Computed values

When an antiparallel bilayer of CdI2-type PbBr2 with its upper layer shifted 1/6 of the cell's long diagonal from AbC CbA stacking (sites lettered from the bottom, anions in capitals, AbC AcB is at 1/3) is calculated with r2SCAN+rVV10 (remark: not checked against measurements), the energy relative to AbC AcB stacking is 55.08 meV per unit cell, the interlayer spacing between the facing atomic planes is 3.538 Å and the electrostatic potential step (vacuum above minus below) is -4.9 mV.